Compound, Space group, Case, Functional, Remark, Result
GaAs (gallium arsenide), -, "Re_Ga center, charge 0, atom: As with 1 Re at 2.40 Å and 3 Ga at 2.48 Å, 2.4 Å from the defect", HSE06 ΔSCF on r2SCAN geometries, such values missed their lab check; one k-point can split like atoms by about 0.3 eV, As 3d binding energy shift with respect to the pristine bulk -0.09 eV
CuAu-I ordered As2GaIn, P-4m2, "In_As center, In and Ga in alternate (001) planes (the real alloy is mostly random), charge +2, atom: As with 2 Ga at 2.50 to 2.51 Å and 2 In at 2.62 to 2.69 Å, 4.1 Å from the defect", HSE06 ΔSCF on r2SCAN geometries, such values missed their lab check; the ground state's spin is unsure; one k-point can split like atoms by about 0.3 eV, As 3d binding energy shift with respect to the pristine bulk 0.56 eV
wurtzite GaN, P63mc, "As on N's site next to a vacancy of Ga, charge -3, atom: As with 3 Ga at 2.32 to 2.33 Å and 3 N at 2.88 to 2.92 Å, part of the defect", PBEsol ΔSCF on r2SCAN geometries, such values missed their lab check, As 3d core-level binding energy shift relative to substitutional As on the Ga site in charge state +2 -6.29 eV